We ran binary-encounter-Bethe (BEB) theory on G0W0 levels//ωB97X-D3(BJ) on gaseous ZrCl3(OSiH3) (name: trichloro(siloxo)zirconium) (remark: not checked against measurements) and found that its electron-impact TICS at 100 eV is 19.0 Å², its electron-impact TICS at 200 eV is 14.9 Å², its electron-impact TICS at 500 eV is 8.60 Å² and its electron-impact TICS at 1000 eV is 5.18 Å². We ran binary-encounter-Bethe (BEB) theory on G0W0 levels//ωB97X-D3(BJ) on gaseous CH2=NH (name: methanimine) (remark: not checked against measurements) and found that its electron-impact TICS at 100 eV is 4.79 Å², its electron-impact TICS at 200 eV is 3.87 Å², its electron-impact TICS at 500 eV is 2.30 Å² and its electron-impact TICS at 1000 eV is 1.40 Å². We ran binary-encounter-Bethe (BEB) theory on G0W0 levels//ωB97X-D3(BJ) on gaseous SnMeBr3 (name: tribromo(methyl)tin) (remark: not checked against measurements) and found that its electron-impact TICS at 100 eV is 18.1 Å², its electron-impact TICS at 200 eV is 13.5 Å², its electron-impact TICS at 500 eV is 7.50 Å² and its electron-impact TICS at 1000 eV is 4.45 Å². When gaseous NiF(OH) (name: fluoro(hydroxo)nickel) is calculated with binary-encounter-Bethe (BEB) theory on G0W0 levels//ωB97X-D3(BJ) (remark: not checked against measurements), the electron-impact TICS at 100 eV is 6.55 Å², the electron-impact TICS at 200 eV is 6.18 Å², the electron-impact TICS at 500 eV is 4.29 Å² and the electron-impact TICS at 1000 eV is 2.81 Å². When gaseous YCl3(SMe2) (name: trichloro(dimethyl sulfide)yttrium) is calculated with binary-encounter-Bethe (BEB) theory on G0W0 levels//ωB97X-D3(BJ) (remark: not checked against measurements), the electron-impact TICS at 100 eV is 23.4 Å², the electron-impact TICS at 200 eV is 18.0 Å², the electron-impact TICS at 500 eV is 10.3 Å² and the electron-impact TICS at 1000 eV is 6.16 Å². When gaseous MoO2I2 (name: diiododioxomolybdenum) is calculated with binary-encounter-Bethe (BEB) theory on G0W0 levels//ωB97X-D3(BJ) (remark: not checked against measurements), the electron-impact TICS at 100 eV is 16.5 Å², the electron-impact TICS at 200 eV is 12.9 Å², the electron-impact TICS at 500 eV is 7.52 Å² and the electron-impact TICS at 1000 eV is 4.55 Å². When gaseous Sb(NCO)3 (name: tris(isocyanato)antimony) is calculated with binary-encounter-Bethe (BEB) theory on Hartree-Fock orbitals with an ωB97M-V threshold (remark: not checked against measurements), the electron-impact TICS at 100 eV is 14.8 Å², the electron-impact TICS at 200 eV is 12.5 Å², the electron-impact TICS at 500 eV is 7.74 Å² and the electron-impact TICS at 1000 eV is 4.80 Å². We ran binary-encounter-Bethe (BEB) theory on G0W0 levels//ωB97X-D3(BJ) on gaseous GaHCl2 (name: dichlorohydridogallium) (remark: not checked against measurements) and found that its electron-impact TICS at 100 eV is 9.47 Å², its electron-impact TICS at 200 eV is 7.59 Å², its electron-impact TICS at 500 eV is 4.63 Å² and its electron-impact TICS at 1000 eV is 2.89 Å².